| Compound | System | Theory | Remark | ¹⁷O quadrupole coupling C_Q (eQV_zz/h) [MHz] | Quadrupolar asymmetry parameter η_Q |
|---|---|---|---|---|---|
| amorphous oxide with a metal composition of In:Ga:Zn = 1:2:1 | O atom (bonded to 2 Ga and 1 Zn at 1.84 to 1.98 Å), quenched sample no. 4, free of defects | DFT-r2SCAN | such values missed their lab check; a learned potential made the glass | 5.31 | 0.31 |